{"compound": "triclinic C8H8INO4S", "space_group": "P-1", "method": "HSE06", "calculated minimum direct band gap [eV]": 4.47, "calculated SOC-corrected band gap [eV]": 4.37, "calculated Eg^dir (with SOC) [eV]": 4.37}
{"compound": "tetragonal CsAgBrCl", "space_group": "P4/nmm", "method": "HSE06", "calculated minimum direct band gap [eV]": 3.86, "calculated SOC-corrected band gap [eV]": 3.14}
{"compound": "Rb2K3CuAs2", "space_group": "P63/mmc", "method": "HSE06", "calculated minimum direct band gap [eV]": 1.00, "calculated SOC-corrected band gap [eV]": 0.81}
{"compound": "rhombohedral Rb3NaNp3S8", "space_group": "R-3m", "method": "HSE06", "calculated minimum direct band gap [eV]": 2.35}
{"compound": "monoclinic NaVF4", "space_group": "P2_1/c", "method": "HSE06", "calculated minimum direct band gap [eV]": 3.46}
{"compound": "C9H7FO", "space_group": "P-1", "method": "HSE06", "calculated minimum direct band gap [eV]": 4.29, "calculated SOC-corrected band gap [eV]": 4.28}
{"compound": "monoclinic Rb2CePuS4", "space_group": "P2/m", "method": "HSE06", "calculated minimum direct band gap [eV]": 2.29}
{"compound": "rhombohedral Rb2MgHf2O6", "space_group": "R-3", "method": "HSE06", "calculated minimum direct band gap [eV]": 5.67, "calculated SOC-corrected band gap [eV]": 5.61, "calculated Eg^dir (with SOC) [eV]": 5.61}
{"compound": "trigonal NaLaNiH6", "space_group": "P3m1", "method": "HSE06", "calculated minimum direct band gap [eV]": 2.01}
{"compound": "Sr2NiHfO6", "space_group": "Fm-3m", "method": "r²SCAN+U", "calculated minimum direct band gap [eV]": 1.12, "calculated SOC-corrected band gap [eV]": 1.11, "calculated Eg^dir (with SOC) [eV]": 1.11}
{"compound": "orthorhombic Na2PbUF8", "space_group": "Pmmm", "method": "r²SCAN+U", "calculated minimum direct band gap [eV]": 2.05, "calculated SOC-corrected band gap [eV]": 1.80}
{"compound": "monoclinic KAmHfZrO6", "space_group": "Cm", "method": "HSE06", "calculated minimum direct band gap [eV]": 3.26}
{"compound": "rhombohedral LaBiO3", "space_group": "R-3", "method": "GW (G₀W₀@r²SCAN)", "calculated minimum direct band gap [eV]": 4.31, "quasi-particle pole strength at the valence band top": 0.76, "CBM quasiparticle weight Z": 0.82, "calculated SOC-corrected band gap [eV]": 4.14, "calculated Eg^dir (with SOC) [eV]": 4.14}
{"compound": "orthorhombic LuMn2O5", "space_group": "Pbam", "method": "r²SCAN+U", "calculated minimum direct band gap [eV]": 1.73}
{"compound": "ordered spinel Li2NiGe3O8", "method": "HSE06", "calculated minimum direct band gap [eV]": 4.88}
{"compound": "cubic LaAuSn", "space_group": "F-43m", "method": "HSE06", "calculated minimum direct band gap [eV]": 0.85, "calculated SOC-corrected band gap [eV]": 0.16, "calculated Eg^dir (with SOC) [eV]": 0.65}